Calculated properties

With r2SCAN+rVV10, we obtain for Ag₂AsSe₂S (Cmc2₁) an Ag 4d electron count per atom (filled states) of 9.8, a normalized first moment of the occupied Ag 4d projected density of states about EF of -3.58 eV, an As 4s electron count per atom (filled states) of 1.7, a normalized first moment of the occupied As 4s projected density of states about EF of -11.57 eV, an As 4p electron count per atom (filled states) of 2.8 and a Se 4p electron count per atom (filled states) of 4.6.

With r2SCAN meta-GGA, we obtain for V₆ZnGa (Amm2) a Ga 4p electron count per atom (filled states) of 2.9 and a normalized first moment of the occupied Ga 4p projected density of states about EF of -2.79 eV.

With r2SCAN+rVV10, we obtain for Zn5In2Te8 (I-4m2) a Zn 3d electron count per atom (filled states) of 10, a barycentre of the filled part of the Zn 3d band referenced to the valence band edge Ev of -6.89 eV, an In 5s electron count per atom (filled states) of 1.1, a barycentre of the filled part of the In 5s band referenced to the valence band edge Ev of -6.13 eV, an In 5p electron count per atom (filled states) of 1.8 and a Te 5s electron count per atom (filled states) of 1.8.

Calculations on LaIr5 (P6/mmm) with r2SCAN meta-GGA yield a La 5d electron count per atom (filled states) of 2.2, a normalized first moment of the occupied La 5d projected density of states about EF of -2.96 eV, a La 4f electron count per atom (filled states) of 0.2, a normalized first moment of the occupied La 4f projected density of states about EF of -1.76 eV, an Ir 5d electron count per atom (filled states) of 7.9 and a normalized first moment of the occupied Ir 5d projected density of states about EF of -2.98 eV.

Calculations on SrAuSb (P-6m2) with r2SCAN+rVV10 yield an Au 5d electron count per atom (filled states) of 9.8, a normalized first moment of the occupied Au 5d projected density of states about EF of -5.11 eV, a Sb 5s electron count per atom (filled states) of 1.7, a normalized first moment of the occupied Sb 5s projected density of states about EF of -9.77 eV, a Sb 5p electron count per atom (filled states) of 4.4 and a normalized first moment of the occupied Sb 5p projected density of states about EF of -2.89 eV.

Calculations on TiPd₈Ge₂ (C2/m) with r2SCAN meta-GGA yield a Ti 3d electron count per atom (filled states) of 2.6, a normalized first moment of the occupied Ti 3d projected density of states about EF of -2.37 eV, a Pd 4d electron count per atom (filled states) of 9.3, a normalized first moment of the occupied Pd 4d projected density of states about EF of -3.05 eV, a Ge 4s electron count per atom (filled states) of 1.4 and a normalized first moment of the occupied Ge 4s projected density of states about EF of -9.22 eV.

Calculations on Cu₄Au₄Al₃ (I4/mmm) with r2SCAN meta-GGA yield a Cu 3d electron count per atom (filled states) of 9.8, a normalized first moment of the occupied Cu 3d projected density of states about EF of -2.99 eV, an Au 5d electron count per atom (filled states) of 9.6, a normalized first moment of the occupied Au 5d projected density of states about EF of -5.63 eV, an Al 3p electron count per atom (filled states) of 2.5 and a normalized first moment of the occupied Al 3p projected density of states about EF of -4.72 eV.

Calculations on Sr₂ZnGa₄Ge₃ (P-4m2) with r2SCAN meta-GGA yield a Ge 4s electron count per atom (filled states) of 1.4, a normalized first moment of the occupied Ge 4s projected density of states about EF of -8.91 eV, a Ge 4p electron count per atom (filled states) of 3.0 and a normalized first moment of the occupied Ge 4p projected density of states about EF of -3.68 eV.

With r2SCAN+rVV10, we obtain for C15H22O2 (C2) a C 2p electron count per atom (filled states) of 2.9, a barycentre of the filled part of the C 2p band referenced to the valence band edge Ev of -4.45 eV, a H 1s electron count per atom (filled states) of 0.7, a barycentre of the filled part of the H 1s band referenced to the valence band edge Ev of -4.64 eV, an O 2p electron count per atom (filled states) of 4.6 and a barycentre of the filled part of the O 2p band referenced to the valence band edge Ev of -2.91 eV.

With r2SCAN meta-GGA, we obtain for Zr₃Pd₃Zn₂Al (Amm2) a Zr 4d electron count per atom (filled states) of 3.1, a normalized first moment of the occupied Zr 4d projected density of states about EF of -2.26 eV, a Pd 4d electron count per atom (filled states) of 9.2, a normalized first moment of the occupied Pd 4d projected density of states about EF of -3.99 eV, a Zn 3d electron count per atom (filled states) of 9.9 and a normalized first moment of the occupied Zn 3d projected density of states about EF of -7.23 eV.

With r2SCAN meta-GGA, we obtain for Nb₆MnSn (Pm-3) a Nb 4d electron count per atom (filled states) of 4.3, a normalized first moment of the occupied Nb 4d projected density of states about EF of -1.98 eV, a Mn 3d electron count per atom (filled states) of 5.5, a normalized first moment of the occupied Mn 3d projected density of states about EF of -2.82 eV, a Sn 5s electron count per atom (filled states) of 1.2 and a normalized first moment of the occupied Sn 5s projected density of states about EF of -8.64 eV.

With r2SCAN meta-GGA, we obtain for Sc₂Fe₃Ru (P6₃/mmc) a Sc 3d electron count per atom (filled states) of 1.9, a normalized first moment of the occupied Sc 3d projected density of states about EF of -1.66 eV, a Fe 3d electron count per atom (filled states) of 6.7, a normalized first moment of the occupied Fe 3d projected density of states about EF of -2.40 eV, a Ru 4d electron count per atom (filled states) of 7.5 and a normalized first moment of the occupied Ru 4d projected density of states about EF of -2.37 eV.